Task: estimate the r²SCAN+rVV10 result for a nanosheet of α-MoO3 (2 layers thick).
Answer: cleavage energy 0.42 J/m²

Task: estimate the PBE+D3(BJ) result for a sheet of 1T-HfSe2 (P-3m1) (3 layers).
Answer: cleavage energy 0.47 J/m²